Simulation summary

Within DFT (r2SCAN), O4VYb (I41/amd, #141) is found to have a calculated density of 6.19 g/cm3, an energy relative to competing phases of -186 meV/atom and a cohesive energy (E_coh) of 6.08 eV/atom.
cubic Ag2MoO4 was studied in DFT (r2SCAN), where its calculated density equals 6.20 g/cm3, its energy relative to competing phases equals -24 meV/atom and its cohesive energy (E_coh) equals 4.54 eV/atom. Measurements on it find a density of 6.18 g/cm³ (cubic, 298 K).
Within r2SCAN+rVV10, HfO6Se2 (P21/c, #14) is found to have a calculated density of 5.25 g/cm3 and a cohesive energy (E_coh) of 5.09 eV/atom.
LaNi2Sn2 (P21/m, #11) was studied in DFT-PBE, where its calculated density equals 7.92 g/cm3, its cohesive energy (E_coh) equals 4.58 eV/atom and its electronic density of states at the Fermi level N(EF) equals 0.70 per eV per atom.
Within DFT (r2SCAN), Co5Ni (P-3m1, #164) is found to have a calculated density of 8.97 g/cm3, an energy relative to competing phases of 29 meV/atom, a cohesive energy (E_coh) of 4.70 eV/atom and an electronic density of states at the Fermi level N(EF) of 0.73 per eV per atom.
Within DFT-PBE, MnO (I-4m2, #119) is found to have a calculated density of 4.65 g/cm3, an energy relative to competing phases of 24 meV/atom, a cohesive energy (E_coh) of 4.90 eV/atom and an electronic density of states at the Fermi level N(EF) of 0.04 per eV per atom. Experimentally, MnO (Fm-3m) has a cohesive energy of 915.1 kJ/mol (enthalpy of atomisation at 298 K). Experimentally, MnO (cubic, Fm-3m) has a density of 5.37 g/cm³ (298 K).
chalcostibite CuS2Sb was studied in r2SCAN+D4, where its calculated density equals 5.04 g/cm3. Experiment gives it a density of 4.959 g/cm³ (chalcostibite, natural mineral, specific gravity).
Within r2SCAN+rVV10, HLiO6Ta2 (P1, #1) is found to have a calculated density of 7.36 g/cm3, an energy relative to competing phases of 18 meV/atom and a cohesive energy (E_coh) of 6.51 eV/atom.
Within r2SCAN+U, CrUO6 (I-4) is found to have a calculated density of 4.16 g/cm3.
BaO6PaU (P4/nmm, #129) was studied in DFT (r2SCAN), where its calculated density equals 7.25 g/cm3, its energy relative to competing phases equals 26 meV/atom and its cohesive energy (E_coh) equals 7.08 eV/atom.
Within r2SCAN+U, Co2O4Zn (I-4, #82) is found to have a calculated density of 4.48 g/cm3 and an energy relative to competing phases of 277 meV/atom.
Within DFT (r2SCAN), Co3NNi (Pm-3m, #221) is found to have a calculated density of 8.17 g/cm3, an energy relative to competing phases of 97 meV/atom, a cohesive energy (E_coh) of 4.65 eV/atom and an electronic density of states at the Fermi level N(EF) of 0.99 per eV per atom.